Formula & Symmetry & Theory & Result & experiment \\
\hline
HfNb$_3$Ge (hafnium niobium germanide) & I4/mmm, #139 & r2SCAN & magnetic moment 0.00 μ_B/atom & - \\
CaMnSb$_2$ (calcium manganese antimonide) & P4/nmm, #129 & r2SCAN & volumetric mass density 5.38 g/cm³; ΔE vs. competing phases -20 meV/atom; cohesive energy 3.30 eV/atom; N(E$_F$) 0.17 per eV per atom & CaMnSb2 (SrZnSb2 type, Pnma): density 5.43 g/cm³ (single crystal, X-ray density, X-ray diffraction) \\